Simulation summary

| Compound | Method | Remark | Adsorption free energy in the harmonic approximation at 200 °C and 10 Pa [eV] | Adsorption free energy in the harmonic approximation at 300 °C and 10 Pa [eV] | Adsorption free energy in the harmonic approximation at 400 °C and 10 Pa [eV] |
|---|---|---|---|---|---|
| adsorbed SiCl$_{2}$ on Mo(111) | RPBE//rev-vdW-DF2 | the same calculation in rev-vdW-DF2 missed its lab check on binding energies; some starts fell apart, so it may be short-lived | -1.32 | -1.07 | -0.82 |
| CH$_{2}$CH$_{2}$CH$_{2}$CH$_{2}$CHCH ring adsorbed on Ru(10$\bar{1}$5) | optB88-vdW//rev-vdW-DF2 | the same calculation in rev-vdW-DF2 missed its lab check on binding energies | -0.64 | -0.37 | -0.12 |
| C(CH$_{2}$CH$_{3}$)CH$_{2}$CH$_{2}$CH$_{2}$CH ring adsorbed on Ir(211) | RPBE//rev-vdW-DF2 | the same calculation in rev-vdW-DF2 missed its lab check on binding energies | 0.55 | 0.84 | 1.12 |